Simulation summary

formula & space group & theory & real permittivity ε′ at 633 nm & dielectric loss factor ε″ at 633 nm wavelength \\
\hline
LaIrSn & No. 189 & r2SCAN meta-GGA & 10 & 19 \\
Y2Ni2Rh5Zn & No. 127 & r2SCAN meta-GGA & -12 & 22 \\
Ru2AlAs & No. 123 & r2SCAN meta-GGA & 8.7 & 20 \\
Ti4PdIn & No. 123 & r2SCAN meta-GGA & -3.0 & 30 \\
CuAg2Au2Zn & No. 26 & r2SCAN meta-GGA & -17 & 5.3 \\
Nb5Cu4Si4 & No. 87 & r2SCAN meta-GGA & 3.5 & 21 \\
BaPt2In2 & No. 139 & r2SCAN meta-GGA & -5.8 & 8.6 \\
Ta8B11 & No. 44 & r2SCAN meta-GGA & 3.3 & 22 \\
LaRhGe2 & No. 63 & r2SCAN meta-GGA & 0.71 & 14 \\
LaAu9Sn2 & R-3m & r2SCAN meta-GGA & -5.1 & 20 \\
TmPtAl & Pnma & r2SCAN meta-GGA & -3.0 & 16 \\
NiAgAl2 & No. 123 & r2SCAN meta-GGA & -3.8 & 19 \\
Ti4MnCo3 & No. 123 & r2SCAN meta-GGA & 14 & 25 \\
Sc6Zn5In & Immm & r2SCAN meta-GGA & 0.50 & 19 \\
YPt2Ge & No. 62 & r2SCAN meta-GGA & 6.0 & 23 \\
CaPdCuGe2 & No. 119 & r2SCAN meta-GGA & -4.3 & 11 \\